* CaBiO₅P (P1̄, no. 2): r²SCAN average QTAIM charge of Ca 1.66 e, average QTAIM charge of Bi 1.97 e, average QTAIM charge of P 3.86 e, average QTAIM charge of O -1.50 e